| Formula | Symmetry | System | Functional | Remark | Result | measured |
|---|---|---|---|---|---|---|
| Sc2TeSe | R3m | - | DFT-LDA | - | DOS near E$_F$ (about ±0.4 eV) 0.479 states/eV per atom | - |
| YPd$_6$Ga$_4$ | P-6m2 | zinc incorporated on the gallium sublattice (Zn$_\text{Ga}$) (9-fold site), 1/12 substitution | r²SCAN | - | DOS near E$_F$ (about ±0.4 eV) 0.384 states/eV per atom | - |
| CaCdC$_4$N$_4$S$_4$ | C2 | - | HSEsol | doubtful | hole conductivity effective mass (directional harmonic mean) 4.298 mₑ | - |
| Cd3SSeTe | P63mc | - | PET-OMAD-S (machine-learned potential) | without LO-TO splitting | ω$_{max}$(Γ) 275 cm^-1 | - |
| TiV6Mo5 | Cmmm | (010) surface, 19.4 Å film | HSEsol | - | DOS near E$_F$ (about ±0.2 eV) 0.793 states/eV per atom | - |
| Mg$_2$YGa$_4$ (001) surface | C2/c | 14.4 Å slab | HSE | - | DOS near E$_F$ (about ±0.2 eV) 0.338 states/eV per atom | - |
| NaF3 | R-3m | (11-20) surface, 5.6 Å film | HLE17 | - | ionization potential 10.13 eV | - |
| RhPtNi$_2$Ge$_2$ | P4mm | - | MACE-MPA-0 (machine-learned potential) | - | incompressibility 178 GPa | - |
| Pd$_5$PtGe$_3$ | Amm2 | - | r2SCAN+SOC | - | V/N 15.1 Å³/atom | - |
| MgPtPd$_4$ | Cmmm | - | SOGGA | - | calculated band-gap energy 0.00 eV | - |
| Mn2FePtNi2 | P4mm | (110) surface, 5.8 Å film | r²SCAN | - | mean distance to the closest neighbouring atom 2.475 Å; height difference between the highest and lowest nuclei in the film 4.225 Å; minimum nearest-neighbour distance 2.306 Å | - |
| MgSiO$_3$ post-perovskite | - | titanium incorporated on the magnesium sublattice (Ti$_\text{Mg}$), 1/10 substitution | DD-r2SCANH | doubtful | calculated max. energy gap near E$_F$ 4.696 eV | undoped MgSiO3 (enstatite, Pbca): band gap = 8.8 eV (300 K, normal-incidence specular reflectance) |
| V3W3Mo | P-1 | (001) surface, 12.1 Å film | r²SCAN | - | surface energy σ 3.74 J m-2 | - |
| Cs2MnFeC6N6 | I4/mmm | P substituting for C, 1 in 12 | GGA-PBEsol | - | lattice constant a 7.080 Å; unit cell dimension c 9.933 Å; mean nearest-neighbor distance d$_{NN}$ of the dopant site 1.560 Å; atomic volume change ΔΩ/Ω$_0$ 1.946 % | - |
| AlB$_2$P$_2$As (100) surface | C2 | 10.3 Å slab | HSE12s+SOC | - | calculated lowest direct band-gap energy E$_{dir}$ 1.212 eV | - |
| Cu$_2$Ge | P4/nmm | neutral antisite copper on the germanium sublattice (Cu$_\text{Ge}$), 24-atom supercell, Cu-rich conditions | r2SCAN+D3(BJ)-ATM | - | formation energy E$_f$ 0.86 eV | - |
| IrRh | R-3m | neutral carbon in an interstitial position (C$_\text{i}$), simulation box of 32 atoms | r2SCAN+D3(BJ)-ATM | - | DOS near E$_F$ (about ±0.4 eV) 1.089 states/eV per atom | - |
| Fe3Pt | Pm-3n | Au substituting for Pt, 1 in 8 | r²SCAN | - | DOS near E$_F$ (about ±0.4 eV) 0.515 states/eV per atom; spin polarisation near the Fermi level -49.84 %; cell spin magnetic moment 72.46 μB; maximum local spin moment 2.952 μB | - |
| MnFeGe | P31m | silicon incorporated on the germanium sublattice (Si$_\text{Ge}$) (next to 6 Fe and 3 Mn), 1/9 substitution | PBEsol+DMFT | - | maximum long-time d-shell magnetic moment in the paramagnetic phase 3.108 μB; largest equal-time local magnetic moment of any d shell 3.351 μB | - |
| WOCl$_4$ | I4 | tantalum incorporated on the tungsten sublattice (Ta$_\text{W}$), 1/5 substitution | MS0 | doubtful: it includes the strain energy of another functional's geometry | substitution energy E$_{sub}$ -1.00 eV | - |
| GdRu$_4$Sn$_6$ | I-42m | antimony incorporated on the tin sublattice (Sb$_\text{Sn}$) (site 1 of 2), doped with 16.7% antimony | HSE | - | spin polarisation near the Fermi level -7.56 %; cell spin magnetic moment 7 μB; maximum local spin moment 7.120 μB | - |
| NbRu$_2$Fe (110) surface | P4/mmm | 6.6 Å slab | LDA (VWN) | - | magnetic moment per atom 0.82 Bohr magnetons per atom | - |
| Mg3RuPd2Sn3 | P-62m | Bi substituting for Sn, 1 in 9 | TM | - | DOS near E$_F$ (about ±0.4 eV) 0.410 states/eV per atom | - |
| Pt$_2$S$_2$SeTe | P3m1 | neutral hydrogen in an interstitial position (H$_\text{i}$), 36-atom supercell, elemental reference states | rVV10 | - | formation energy E$_f$ 0.39 eV | - |